DFT results

compound, space group, case, method, remark, result
La3Y3Nb2O14, C2, -, r2SCAN, -, hole mass (harmonic mean over directions) 1.753 m_e
LaCu2InO4 (lanthanum copper indium oxide), #12, -, PBE, doubtful, hole mass (harmonic mean over directions) 2.196 m_e
PtZnO2 (platinum zinc oxide), #129, "2D sheet, 3 monolayers", PBE, -, hole mass (harmonic mean over directions) 1.372 m_e
ordered Ga0.5Al0.5Sb0.5As0.5, #24, -, PBE, -, hole mass (harmonic mean over directions) 0.107 m_e; shear modulus (Hill average) 33.93 GPa; Young's modulus (Hill average) 84.35 GPa; highest zone-centre vibration of the computed cell 338.2 cm⁻¹; energy of mixing from GaAlAs2 and GaAlSb2 in the P-4m2 structure 15.95 meV/atom
InSSe2Y, #160, "2D sheet, 1-layer slab", PBE+D3(BJ), -, hole mass (harmonic mean over directions) 0.420 m_e
SeTeW, #58, "2D sheet, 2 monolayers", LDA, -, hole mass (harmonic mean over directions) 0.451 m_e
S4Se2W3, #8, "2D sheet, 2 monolayers", optB88-vdW, -, hole mass (harmonic mean over directions) 1.067 m_e
MgZnCl4, C2/m, -, PBE+D3(BJ), doubtful, hole mass (harmonic mean over directions) 1.335 m_e
Se5Te7, #1, -, r2SCAN+D3(BJ)-ATM, doubtful: it relaxed to a cell whose proportions differ from the given one's by over 8%, hole mass (harmonic mean over directions) 0.211 m_e; energy of mixing from Te and Se in the P3121 structure 5.697 meV/atom
BiO4Sc3Se2, #38, -, r2SCAN, -, hole mass (harmonic mean over directions) 0.721 m_e
ordered Cs0.5K0.5HF2, #97, -, LDA, -, hole mass (harmonic mean over directions) 2.204 m_e; highest zone-centre vibration of the computed cell 1744 cm⁻¹
ordered Mg0.5Zn0.5HfO3, #146, -, PBEsol, -, hole mass (harmonic mean over directions) 1.585 m_e; energy of mixing from ZnHfO3 and MgHfO3 in the R3c structure 1.102 meV/atom
AlO7ScSi2, #5, -, PBE, -, hole mass (harmonic mean over directions) 2.422 m_e
Sr2ZnN2, I4/mmm, -, optB88-vdW, doubtful, hole mass (harmonic mean over directions) 0.779 m_e
Li3PS2Se2, #42, -, PBEsol, -, hole mass (harmonic mean over directions) 1.153 m_e
1T-tin diselenide, #164, "2D sheet, 4 monolayers", r2SCAN+D3(BJ), -, hole mass (harmonic mean over directions) 0.447 m_e
ordered Hf0.5Zr0.5S1.25Se0.75, #8, "2D sheet, 2 monolayers", r2SCAN, -, hole mass (harmonic mean over directions) 0.222 m_e
BiSb5Se3Te6, #8, "2D sheet, 2 monolayers", LDA, -, hole mass (harmonic mean over directions) 0.268 m_e
beta-lead(II) oxide, #57, -, PBE+D3, -, hole mass (harmonic mean over directions) 2.411 m_e
WMoSe2Te2, Pm, -, LDA, -, hole mass (harmonic mean over directions) 1.105 m_e
ordered Ga0.4In0.2Al0.4N, #8, -, r2SCAN, doubtful, hole mass (harmonic mean over directions) 0.807 m_e
MoO2Br2, Cc, -, vdW-DF2, doubtful, hole mass (harmonic mean over directions) 1.340 m_e
SnCN2H5IBr2, Pm, -, PBEsol+D3, -, hole mass (harmonic mean over directions) 0.198 m_e
ScZnAlO4 (scandium zinc aluminum oxide), #160, -, PBEsol, -, hole mass (harmonic mean over directions) 1.056 m_e; shear modulus (Hill average) 32.13 GPa; Young's modulus (Hill average) 90.60 GPa; elastic constant C11 234.0 GPa; elastic constant C12 205.9 GPa